Simulation summary

The (Si_Hf–Li_i) defect complex in baddeleyite-type HfO2 was studied in HSE, where its μ_spin(q = +1) equals 0 μ_B and its μ_spin(q = -1) equals 0 μ_B.
The (C_i–F_i) defect complex in 4H-SiC was studied in HSE (remark: the host may rearrange around C_i–F_i(+3)), where its μ_spin(q = +3) equals 0 μ_B.